Computed values

formula, system, method, remark, lower limit of the transition-state imaginary frequency [1/cm]
"noncrystalline HfO2 having OH at an areal density of 6.7 per nm², plus the surface species produced by Ru(dmbd)(CO)3 → Ru(dmbd)(CO)2* + CO", "reaction Ru(dmbd)(CO)2* + H2 → RuH(CO)2(dmbd·H)*, A = 1.19 nm² per cell", r²SCAN+rVV10, one patch of a glass that a learned potential made; the precursor's own reaction is doubtful, 1105